Computed values

1. Ba1 F10 Te2 (C2/c), (20-1) facet, outermost layer 2 F, subsurface F: r2SCAN+rVV10 surface energy 0.31 J/m²
2. diamond cubic silicon (Fd-3m), Na_i-C_Si: HSE06 hybrid DFT (remark: the host may rearrange around C_Si–Na_i(-1)) magnetic moment (q = -1) 0 μ_B